compound & system & theory & C-N distance at the transition state (a bond that the reaction forms) [Å] & lower bound on the transition state's imaginary frequency [cm-1] \\
\hline
clean (100) surface of TiN & reaction BuCCH → C6H10* (in which its C bonds to the surface's N; BuCCH = 1-hexyne), 1.16 nm² supercell & r2SCAN+rVV10 & 1.91 & 432 \\